Simulation summary

DFT-HSE06 run on c-silicon, substitutional rhenium impurity (Re_{Si}), charge +1, spin 1, about Td symmetry, nucleus: Si with 3 Si at 2.37 Å and 1 Re at 2.41 Å, 2.41 Å from the atom with the most spin, mean of 4 alike (remark: a mean over unlike nuclei or directions; the isotropic part lacks core polarization) finished: Fermi-contact hyperfine coupling a for silicon-29 = 29.8 MHz, ²⁹Si dipolar hyperfine coupling T (A∥ = a_iso + 2T) = 1.60 MHz
DD-PBE0 on HSE06 geometries run on β-silicon nitride, oxygen–boron defect pair (O_{N}–B_{Si}), charge -1, spin 1/2, on the N site with 3 Si at a mean 1.74 Å, about C1 symmetry, nucleus: Si with 4 N at 1.72 to 1.76 Å, 3.1 Å from the atom with the most spin (remark: this charge is never the stable one; the isotropic part lacks core polarization) finished: Fermi-contact hyperfine coupling a for silicon-29 = -87.7 MHz, ²⁹Si dipolar hyperfine coupling T (A∥ = a_iso + 2T) = -3.94 MHz
PBEsol on HSE06 geometries run on 4H-silicon carbide (P63mc), vacancy–aluminum defect pair (V_{C}–Al_{Si}), 4H polytype, charge 0, spin 1/2, on the hexagonal site of C and the quasi-cubic site of Si, about Cs symmetry, nucleus: Si with 4 C at 1.88 to 1.89 Å, 6.27 Å from the atom with the most spin, mean of 2 alike (remark: the isotropic part lacks core polarization) finished: Fermi-contact hyperfine coupling a for silicon-29 = -15.6 MHz, ²⁹Si dipolar hyperfine coupling T (A∥ = a_iso + 2T) = -1.04 MHz
PBEsol on HSE06 geometries run on α-quartz silica, magnesium–arsenic defect pair (Mg_{Si}–As_{Si}), charge 0, spin 1/2, about C1 symmetry, nucleus: Si with 4 O at 1.61 Å, 1.61 Å from the atom with the most spin (remark: HSE06, which gave the structure, may spread the hole too far; the isotropic part lacks core polarization) finished: Fermi-contact hyperfine coupling a for silicon-29 = 19.2 MHz, ²⁹Si dipolar hyperfine coupling T (A∥ = a_iso + 2T) = 0.83 MHz